Calculated properties

According to rev-vdW-DF2, MoO3 adlayer on the Mo(321) surface (slab area 1.11 × 10⁻¹⁴ cm² per cell) has an eΦ at an adsorbate coverage of 8.1 per nm² of 5.88 eV and a q_Bader per adsorbate (average, 8.1 nm⁻²) of -0.99 e.